Simulation summary

ZrO2 [P42/nmc, #137], aluminum substitutional on zirconium by r²SCAN (remark: this charge state isn't settled) -> local moment on the Al atom (charge +2, in its PAW sphere) 0.00 μB
TiN(111), with a full layer of O in the places of the next N, and H on one O in three, reaction O-H* + MoOF4 → O-MoOF3* + HF, 0.93 nm² cell, gas at 10 Pa by transition-state theory on r²SCAN+rVV10 (remark: this method missed its lab check on sticking probabilities; crowded by its periodic images; the adsorbed molecule is an ion; with estimated vibrations) -> Arrhenius activation energy of the reaction from the adsorbed state (250 °C) 0.32 eV, log10 of the prefactor of the reaction from the adsorbed state in s⁻¹ (250 °C) 12.3, log10 of the rate constant of the reaction from the adsorbed state in s⁻¹ (250 °C) 9.3
InGaZnO4 [P2/m, #10], gold substitutional on gallium, ordered-cation model, N↑ − N↓ equivalent to 1 μB at q = +1 and 0 μB at q = 0 by HSE (remark: such barriers missed their lab check, and real ones can be far lower) -> classical capture barrier from the configuration-coordinate curves (electron capture at charge +1) 0.58 eV, Marcus capture barrier (electron capture at charge +1) 0.63 eV, classical capture barrier from the configuration-coordinate curves (hole capture at charge 0) 0.01 eV, Marcus capture barrier (hole capture at charge 0) 0.01 eV
α-cristobalite SiO2 (101) with silanol number α_OH = 4.9 nm⁻² (single silanols), C atom (in a molecule with no bond to the surface; bonded to 3 H and Si; one of 3 alike) of intact adsorbed SiMe3(NEt2), coverage = 0.61/nm2 by HSE06 ΔSCF on r²SCAN+rVV10 geometries (remark: its lab check passed, but had no case like this) -> core-level C 1s binding energy (from the vacuum level of the adsorbate-free surface, calibrated to one measured line) 289.50 eV
primitive tetragonal LuRh4B4, after r2SCAN structural relaxation by LAK -> product ρλ of resistivity and mean free path (constant mean free path, along a) 13.5 ×10⁻¹⁶ Ω m², product ρλ of resistivity and mean free path (constant mean free path, along c) 14.6 ×10⁻¹⁶ Ω m², product ρλ of resistivity and mean free path (constant mean free path, from the conductivity's mean over directions) 13.8 ×10⁻¹⁶ Ω m²
gas-phase dissociative ionization e⁻ + SnF4(PMe3) → SnF3(PMe3)⁺ (as loosely held pieces) + F + 2 e⁻ by PBE0-D3(BJ)//ωB97X-D3(BJ) (remark: not checked against measurements) -> thermochemical threshold energy at 0 K 9.75 eV
diffusion of the Mo vacancy in bulk tetragonal MoSi2 by GGA-PBEsol (remark: the same calculation in r2SCAN missed its lab check) -> migration barrier 5.62 eV
amorphous mixed oxide of indium, gallium and zinc in the atomic proportions 3:1:2, O atom (neighbours Zn at 1.95 Å (which has 4 O), Zn at 2.00 Å (5 O), In at 2.08 Å (5 O), Zn at 2.39 Å (5 O)), melt-quench model no. 1, without defects, 1 eV smearing, energy calibration from the experimental ZnO peak position by r²SCAN with a full core hole (remark: such values missed their lab check; a learned potential made the glass) -> onset of the O K-edge absorption (where the cross-section reaches 0.25 Mb) 531.33 eV, centroid of the O K-edge absorption (over 528 to 548 eV) 538.46 eV, peak energy of the O K-edge absorption (1st of 3 peaks) 535.1 eV, peak energy of the O K-edge absorption (2nd of 3 peaks) 537.4 eV, peak energy of the O K-edge absorption (3rd of 3 peaks) 541.5 eV
pristine Mo(110), MoCl5 adsorbed on a full inhibitor layer of pinacolborane (bound by HBpin → BC6H12O2* + ½ H2; 2.6 per nm²), A = 1.54 nm², P = 10 Pa by transition-state theory on r²SCAN+rVV10 (remark: not checked against measurements; each molecule is taken to wait as the bound ion; the adsorbed precursor is ionized, so this holds only at about one per cell; with estimated vibrations) -> log10 of the equilibrium fractional coverage by the intact molecule, ignoring reactions (400 °C) 0.0
amorphous SiOₓ with x = 1.75 (modelled as Si40O70), one H2 molecule, at one cell's lowest site, centred 3.04 Å from the nearest atom of the undisturbed glass, closest contact H to O 2.78 Å by r²SCAN+rVV10 (remark: not checked against measurements; the glass is a bond-switching model) -> solution energy (from the free gas, negative if bound) -0.13 eV, zero-point correction to the solution energy 0.05 eV
the gas-phase dissociative ionization e⁻ + TiHCl → TiCl⁺ + H + 2 e⁻ by ωB97M-V//ωB97X-D3(BJ) (remark: not checked against measurements) -> thermochemical threshold energy at 0 K 9.76 eV
ScCu2Si2 [I4/mmm] by RPBE (remark: not checked against measurements) -> product ρλ of resistivity and mean free path (constant mean free path, along a) 18.8 ×10⁻¹⁶ Ω m², product ρλ of resistivity and mean free path (constant mean free path, along c) 19.1 ×10⁻¹⁶ Ω m², product ρλ of resistivity and mean free path (constant mean free path, averaged over directions) 18.9 ×10⁻¹⁶ Ω m²
hexagonal La2O3 [P-3m1, #164], yttrium substitutional on lanthanum, optimal growth conditions for doping, Y at -0.51 eV and La at 0 eV on a chemical-potential scale where the pure elements are 0 by r²SCAN with HSE06 band edges (remark: the defect may not keep this charge in a larger cell; not checked against measurements) -> formation energy with Fermi level at valence band top (charge -2) 10.95 eV
gaseous AlMe3(SMe2), name: (dimethyl sulfide)trimethylaluminium by r²SCAN-D4//ωB97X-D3(BJ) (remark: not checked against measurements) -> vertical ionization energy 8.49 eV, adiabatic ionization energy 7.70 eV, adiabatic electron affinity (the anion is in loosely held pieces) 0.48 eV, anion vertical detachment energy (the anion is in loosely held pieces) 3.23 eV
removal of one hydrogen atom from an isolated AlH2(SH) molecule to leave AlH(SH) by r²SCAN-D4//ωB97X-D3(BJ) (remark: not checked against measurements) -> bond dissociation energy at 0 K 3.38 eV
bare Si(100), with buckled dimers (p(2×2)), Hf atom (in C9H24HfN3; bonded to 3 N, and to Si of the surface) of the adsorbed product of the step Hf(NEtMe)4 → Hf(NEtMe)3* + NEtMe*, coverage 0.85 per nm² by r²SCAN+rVV10 (remark: the product may have lower forms) -> shortest bond length Hf-N 2.00 Å, longest bond length Hf-N 2.25 Å, bond length Hf-Si (to the surface) 2.66 Å, height above the adsorbate-free surface's top heavy atom 1.7 Å